| Compound | Case | Theory | Remark | Result |
|---|---|---|---|---|
| OH-covered monoclinic HfO2(-111) (2.3 terminal OH nm⁻², 2.3 bridging OH nm⁻²) | band of the skeletal bend at S bonded to C and three O (mixed with the bend of OH bonded to two Hf; the higher in wavenumber of 2 such; 4 modes per cell) at the reacting site after the step OH* + MeSO3H → O3SMe* + H2O, 1.3 nm² cell | r2SCAN+rVV10 | not checked against measurements; the product may have lower forms | infrared intensity (per cell, field normal to the surface) 53 km/mol |
| Rh(100) surface carrying 3.5 adsorbed hydrogen atoms per nm², with no termination before adsorption | removal of one surface atom as Rh(g), 1.15 nm² cell | r2SCAN+rVV10 | not checked against measurements; an upper bound; its electronic state is in doubt | removal energy (at the easiest site found, with any ligands taken from the surface) 6.50 eV |